Computed values

1. SiClF$_{2}$* → SiF$_{2}$* + Cl* on Co/Si-terminated CoSi$_{2}$(110): optB88-vdW//rev-vdW-DF2 (remark: not checked against measurements) reaction energy for separately adsorbed reactants and products 0.13 eV
2. [WO$_{2}$(H$_{2}$PO$_{4}$)(OH)(H$_{2}$O)$_{2}$](aq), distorted octahedral, singlet, ligand bound by 1 phosphoryl O, protonated at phosphoryl O ×2; ligand, in any protonation state: phosphate: ωB97M-V/SMD//B3LYP-D4 with no outer waters IAO charge on W 2.06 e, IAO fragment charge of the H$_{2}$PO$_{4}$ ligand -0.56 e, IAO charge q(O$_{oxo}$), mean per ligand -0.69 e, sum of IAO atomic charges over the OH ligand -0.39 e, ⟨q$_{IAO}$⟩ of the H₂O ligands 0.13 e, most positive IAO partial charge among the hydrogen atoms 0.448 e
3. the reaction C2H6* → C2H5* + H* on Si-terminated C49-TiSi2(021) (axes a < c < b): RPBE//rev-vdW-DF2 (remark: not checked against measurements) reaction energy for separately adsorbed reactants and products -0.08 eV
4. reaction Ta((CH3)3CN)(N(CH3)2)* → Ta((CH3)3CN)* + N(CH3)2* on Si-terminated TaSi2(10-12): RPBE//rev-vdW-DF2 (remark: the barrier may be too low, as DFT didn't follow the whole path) E$_{TS}$ − E$_{IS}$, with the adsorbed reactant as initial state 1.26 eV
5. cubic Sc2O3 (space group Ia-3), interstitial B, in the lowest form on its migration path: PBEsol (remark: a rival form or path lies close; not checked against measurements) lowest principal elastic dipole moment at charge +3 and E$_{F}$ = E$_{v}$ (positive sign: defect expands the lattice) 9.8 eV, second-largest principal value of the elastic dipole tensor P$_{ij}$ at q = +3 with the Fermi level at the valence band edge (positive sign for expansion) 13.6 eV, highest principal component of the elastic dipole tensor, P$_{max}$ (charge state +3, Fermi level at the valence band maximum, positive for expansion of the host) 15.9 eV
6. gas-phase dissociative electron attachment e⁻ + nBu → nPr + CH2⁻, parent molecule: butyl radical: B2GP-PLYP-D3(BJ)//ωB97X-D3(BJ) (remark: not checked against measurements) thermodynamic energy threshold E$_{thr}$ at 0 K 3.56 eV
7. gas-phase reaction MoI4 + SiH4 → MoHI3 + SiH3I: transition-state theory on PBE0-D3(BJ) (remark: not checked against measurements; oxidative addition wasn't searched) log10 k$_{eff}$ (s⁻¹) per molecule at 100 Pa co-reactant pressure and 200 °C -5.1, log10 k$_{eff}$ (s⁻¹) per molecule at 100 Pa co-reactant pressure and 300 °C -3.6, log10 k$_{eff}$ (s⁻¹) per molecule at 100 Pa co-reactant pressure and 400 °C -2.6
8. CoF + O channel of gas-phase CoOF dissociation: B2GP-PLYP-D3(BJ)//ωB97X-D3(BJ) (remark: not checked against measurements; a ground state's spin is unsure) bond strength (BDE, 0 K) 4.78 eV
9. yttrium nickel boride YNi$_{4}$B (space group P6/mmm, #191), geometry optimized at the r²SCAN level: PBEsol + Boltzmann transport with a constant mean free path (remark: the same calculation in r2SCAN missed its lab check; so anisotropic that a polycrystal's value can lie far from the mean) effective carrier density derived from the magnitude of the averaged Hall coefficient at 295 K 13.8 ×10²² cm⁻³, Hall mobility at 295 K normalized to a 1 nm mean free path 0.287 cm² V⁻¹ s⁻¹
10. amorphous mixed oxide of indium, gallium and zinc in the atomic proportions 1:3:6, mean spectrum of 32 random O atoms, free of defects, 1 eV spectral broadening, measured ZnO peak used as the energy calibration standard: r²SCAN with half a core hole (remark: such values missed their lab check; a learned potential made the glass) photon energy at which the O K-edge absorption cross section first reaches 0.25 Mb 532.18 eV, O K-edge XAS centroid (528–548 eV) 538.94 eV, position of the only O K-edge absorption peak 537.6 eV
11. Sb in place of one Ir atom 2.2 Å below the stepped Ir(211) surface: rev-vdW-DF2 height h of Sb above the top atoms of the bare surface -2.22 angstrom, deviation of the antimony atom from the regular lattice position 0.03 angstrom, nearest Sb–Ir separation 2.66 angstrom, Bader charge on Sb 1.03 e, maximum host-atom displacement Δr$_{max}$ 0.09 angstrom
12. hydroxylated monoclinic HfO2(-111), with 2.3 terminal OH and 2.3 bridging OH per nm², C atom (bonded to H, O and C, and to O of the surface) of intact adsorbed butanal, coverage 0.76 per nm²: r²SCAN ΔSCF on r²SCAN+rVV10 geometries (remark: not checked against measurements; a bond of the surface opens) core-level C 1s binding-energy shift (relative to C bonded to H, O and C in gaseous butanal) -1.40 eV, initial-state part of the C 1s shift (relative to C bonded to H, O and C in gaseous butanal) 0.50 eV, final-state (screening) part of the C 1s shift (relative to C bonded to H, O and C in gaseous butanal) -1.90 eV
13. WNiP2 (space group P63/mmc), r2SCAN structure: PBEsol ρ₀λ product along a (constant mean free path approximation) 20.2 ×10⁻¹⁶ Ω m², product of bulk resistivity and electron mean free path for current along c, with constant mean free path 18.6 ×10⁻¹⁶ Ω m², resistivity times electron mean free path (same λ for all states, from the directional mean of the conductivity) 19.6 ×10⁻¹⁶ Ω m²
14. gaseous Ir(acac)(CO)2⁺, cation of: (acetylacetonato)dicarbonyliridium: ωB97M-V//ωB97X-D3(BJ) ground-state multiplicity 2
15. gas-phase dissociation SiBr(NMe2)3 → SiBr(NMe2)2 + NMe2: PBE0-D3(BJ)//ωB97X-D3(BJ) (remark: not checked against measurements) bond strength (BDE, 0 K) 3.93 eV
16. electron-impact ion-pair formation from gas-phase SOF$_{3}$ giving SOF$_{2}$⁺ and F⁻: ωB97M-V//ωB97X-D3(BJ) (remark: not checked against measurements) thermodynamic energy threshold E$_{thr}$ at 0 K 9.76 eV